formula; case; method; length of the newly formed Ir–H bond in the first product [angstrom]; Mayer bond index for the Ir-H bond formed in the first product; Hirshfeld atomic charge of iridium in product 1 [e]; r_B–O (new bond in product 2) [angstrom]; Mayer bond order of the new B-O bond in the second product; charge on the boron centre in the second product by Hirshfeld partitioning [e]
gas-phase ligand exchange Ir(hfac)(CO)2 + BH3 → IrH(CO)2 + BH2OC(CF3)(CHC(CF3)(O)); hfac: hexafluoroacetylacetonate; ωB97X-D3(BJ); 1.54; 0.97; -0.01; 1.55; 1.52; 0.09